## SrGaGe in P63/mmc, (0001) surface, ending in Sr over Ga
DFT-r2SCAN results
work function: 2.78 eV

## Ni4La3Si4 in Immm, (100) facet, outermost layer Ni4La3Si4, subsurface Ni4La3Si4
DFT-r2SCAN results
surface energy: 1.42 J/m²